Formula; Symmetry; Theory; Modulus of rigidity (G) [GPa]; Young's modulus E [GPa]
BeB12H12; P42/m, #84; r2SCAN meta-GGA; 16; 41
Zr15WO9N16; R3; r2SCAN meta-GGA; 95; 245
La4Ti3O12; P21/c, #14; r2SCAN meta-GGA; 60; 150
Zn11Fe6Ti6O32; R32, #155; r²SCAN+U; 67; 177